Calculated properties

With HSE06, we obtain for interstitial Cr in Dy2O3 (Ia-3) (remark: a lower state may be missing; less sure for a partly filled d or f shell; the host's gap may be too narrow; this method missed its lab check) a (+4/+3) CTL above the VBM of 0.38 eV, a (+4/+3) CTL below the CBM of 5.08 eV, a (+3/+2) CTL above the VBM of 2.86 eV, a (+3/+2) CTL below the CBM of 2.60 eV, a (+2/+1) CTL above the VBM of 4.13 eV and a (+2/+1) CTL below the CBM of 1.34 eV.